Computed values

| compound | symmetry | method | result |
|---|---|---|---|
| TiCuIn | P63/mmc | r2SCAN | Ti-3d N(E_F) per eV per Ti atom 1.51; Cu-3d N(E_F) per eV per Cu atom 0.16; In-5s N(E_F) per eV per In atom 0.014; In-5p N(E_F) per eV per In atom 0.28 |
| HfZrNiSi2 | C2/m | r2SCAN | real part ε_1 of the complex permittivity for 633 nm light 3.6; imaginary permittivity ε″ at 633 nm 22 |
| PdPt6Zn2 | C2/m | r2SCAN | density of states at the Fermi level 0.88 per eV per atom |
| LaIr2Sn2 | P4/nmm | r2SCAN | absorption cross section per particle volume (C_abs/V) for a small sphere immersed in water, 400 to 700 nm 18 μm²/μm³; absorption cross section per particle volume (C_abs/V) for a small sphere immersed in water, 700 to 1350 nm 6.0 μm²/μm³ |